Computed values

crystal; symmetry; case; theory; calculated lowest direct band-gap energy E_dir [eV]
AgAuAl2O4; P-6m2; -; DFT (r2SCAN); 2.214
KNa2P (100) surface; Pmmn; 14.7 Å film; GW (G0W0 from r²SCAN); 1.204
Cd4ZnS5; Imm2; -; HSEsol; 2.079
Pb2CdO2I2; C2/m; 2D sheet, 1 layer; DFT (LDA); 2.463
PtS2; P6_3mc; 2D sheet, 2 layers; DFT (LDA); 1.347
KGeNO (100) surface; Pca2_1; 8.6 Å film; DFT-PBEsol; 2.240
Zn4SSe2Te; R3m; -; DFT (r2SCAN); 0.902
Cs2GeBr6 (110) surface; Fm-3m; 15.1 Å film; HSE03; 2.011